Simulation summary

tetragonal NiSiP2 [P-4m2, #115], +1% (001) biaxial strain by r²SCAN -> lattice constant a 3.506 Å, lattice constant c 5.460 Å, density 3.679 g/cm³, mean distance to the nearest neighbour 2.207 Å, shortest distance from Ni to its first shell of neighbours 2.193 Å, longest distance from Ni to its first shell of neighbours 2.193 Å
triclinic WV2SiGe5 [P1, #1], -3.6% strain applied along the [010] axis by r²SCAN -> longest distance from V to its first shell of neighbours 2.826 Å, mean transverse strain 0.706 %
orthorhombic Pt3Ti3Ge2Si [Imm2, #44], -1.6% (001) biaxial strain by HSE -> computed band gap 1.59 eV
hexagonal TaMoS4 [P-6m2, #187], -1% strain applied along the [0001] axis by r2SCAN+rVV10 -> mean transverse strain 0.019 %